## HgZnSe$_2$ [Pna2$_1$]
hybrid DFT (HSE06) results
calculated bandgap energy: 1.0 eV

## CoCuAl [P2$_1$/m], neutral Co vacancy, relative to the pure elements, supercell of 24 atoms
rMS-RPBEl results
remark: doubtful: it includes the strain energy of another functional's geometry
formation energy E$_f$: 1.2 eV

## TaMo$_7$N$_8$ [Cm], O-on-N substitution (site 5 of 6), sublattice concentration 1/16
hybrid DFT (HSE06) results
D(E) averaged from about 0.4 eV below to about 0.4 eV above E$_F$: 0.246 states/eV per atom

## TiTa4W5 [P4/mmm]
PET-MAD-S 1.6 (machine-learned potential) results
elastic modulus C$_{44}$: 56.17 GPa
VRH Poisson's ratio: 0.379
speed of sound (longitudinal, polycrystalline): 3.923 km/s
polycrystalline transverse sound velocity: 1.732 km/s
elastic Debye temperature θ$_D$: 227.6 K

## Cu8Sb, (110) film, about 11 Å thick
HISS results
E$_{vac}$ − E$_F$: 4.4 eV

## GaAlSTeSe [P1]
PET-OMAD-S (machine-learned potential) results
VRH shear modulus G: 19.45 GPa
Hill-averaged Young's modulus: 47.20 GPa
ω$_{max}$(Γ) of the simulation cell: 456.5 cm-1
mixing energy relative to GaAlSSe$_2$ and GaAlSTe$_2$ in the Cc structure: 7.541 meV atom⁻¹
VRH Poisson's ratio: 0.213
speed of sound (longitudinal, polycrystalline): 3.512 km/s

## Mo$_3$B$_2$ [P4/mbm]
SG4 results
D(E) averaged from about 0.4 eV below to about 0.4 eV above E$_F$: 0.525 states/eV per atom

## Mg$_5$Ag$_4$Zn [P4/mmm], neutral Zn vacancy, 40 atoms/cell
DFT-PBEsol results
D(E) averaged from about 0.4 eV below to about 0.4 eV above E$_F$: 0.288 states/eV per atom